First-principles data

crystal, case, theory, remark, A_iso(¹⁷⁷Hf) [MHz], dipolar ¹⁷⁷Hf hyperfine coupling constant T (A∥ = a_iso + 2T) [MHz]
monoclinic hafnium oxide, "carbon-vacancy pair (C(O)–V(O)), charge -1, spin 1/2, on the O site with 4 Hf at a mean 2.20 Å and the O site with 3 Hf at a mean 2.08 Å, about C1 symmetry, nucleus: Hf with 6 O at 2.09 to 2.29 Å and 1 C at 2.17 Å, 6.12 Å from the atom with the most spin", r2SCAN on HSE06 geometries, "hardly checked against measurements for such a metal; the orbital term is left out, and may be large; the isotropic part lacks core polarization", 29.3, 1.37